TiCuB (space group Cmcm) was studied in r²SCAN, where its DOS at E_F equals 0.33 per eV per atom.
Within r²SCAN, Sc5S6 (space group C2/m) is found to have a DOS at E_F of 0.43 per eV per atom.
Within r²SCAN, TiRhPt (space group P63/mmc) is found to have a DOS at E_F of 0.62 per eV per atom.
La2MgCu (space group P4/mmm) was studied in r²SCAN, where its DOS at E_F equals 1.11 per eV per atom.
TiIr3B4 (space group P63/m) was studied in r²SCAN, where its DOS at E_F equals 0.41 per eV per atom.
Within r2SCAN+U, Tl2FeTiO6 (space group R3) is found to have a DOS at E_F of 0.14 per eV per atom.
Mg3Cu2Zn (space group P4/mmm) was studied in r²SCAN, where its DOS at E_F equals 0.28 per eV per atom.
Within r²SCAN, Cu6Zn5Al (space group Cmmm) is found to have a DOS at E_F of 0.22 per eV per atom.
Within r²SCAN, Rh2PtIn3 (space group P-3m1) is found to have a DOS at E_F of 0.50 per eV per atom.
LaMgAuGa (space group F-43m) was studied in r²SCAN, where its DOS at E_F equals 0.38 per eV per atom.
Within r²SCAN, Lu3Cu4Ge4 (space group Immm) is found to have a DOS at E_F of 0.18 per eV per atom.
NbPtGa (space group P-6m2) was studied in r²SCAN, where its DOS at E_F equals 0.55 per eV per atom.
AgCu3Se3 (space group R-3) was studied in r²SCAN, where its DOS at E_F equals 0.65 per eV per atom.
Within r²SCAN, Ca2NiIr3Si4 (space group P-4m2) is found to have a DOS at E_F of 0.60 per eV per atom.
Within r²SCAN, Li2ZnGa (space group F-43m) is found to have a DOS at E_F of 0.22 per eV per atom.
La8Ir4In (space group C2/m) was studied in r²SCAN, where its DOS at E_F equals 0.80 per eV per atom.
ordered Ba0.5Ca0.5Pd2In (space group P-6m2) was studied in r²SCAN, where its DOS at E_F equals 0.42 per eV per atom.
ScMgZrIn (space group Pmmm) was studied in r²SCAN, where its DOS at E_F equals 0.47 per eV per atom.
Within r²SCAN, Pd2Au3 (space group Cmcm) is found to have a DOS at E_F of 0.28 per eV per atom.
Within r²SCAN, CaPt4Au (space group F-43m) is found to have a DOS at E_F of 0.94 per eV per atom.
Within r²SCAN, La2CrIr3As4 (space group P-4m2) is found to have a DOS at E_F of 0.39 per eV per atom.
Within r²SCAN, Fe4Co8GaGe3 (space group R-3m) is found to have a DOS at E_F of 0.16 per eV per atom.
La3PtIn (space group P21/m) was studied in r²SCAN, where its DOS at E_F equals 1.04 per eV per atom.
BaIrAl3 (space group Imma) was studied in r²SCAN, where its DOS at E_F equals 0.23 per eV per atom.